non-crystalline In–Ga–Zn oxide with [In]:[Ga]:[Zn] = 1:3:2, O atom (bonded to 2 Ga and 1 Zn; 1.96 Å from the defect) at interstitial H (charge -1; as a hydroxyl; nearest metals Zn at 2.6 Å, Zn at 2.7 Å, Ga at 2.7 Å, In at 2.8 Å and Ga at 2.9 Å)
functional: r2SCAN
remark: not checked against measurements; a learned potential made the glass; metals trap two of the electrons, and in HSE06 such forms are almost never as stable as charge +1; without the cell's charged background, about 0.2 eV higher per unit of positive charge; with the core hole its sign may differ
O 1s BE shift (initial state only) vs. mean O BE of the defect-free film: 0.21 eV
change in the atom's initial-state O 1s binding energy on introducing the defect: 0.14 eV

Al(CH3)F2/RuAl(110) with mixed Al/Ru termination
functional: optB88-vdW//rev-vdW-DF2
remark: the same calculation in rev-vdW-DF2 missed its lab check
adsorption energy (negative values indicate binding): -1.67 eV
ΔE_form (ref. Al(s), CH4(g), HF(g), H2(g)): -4.02 eV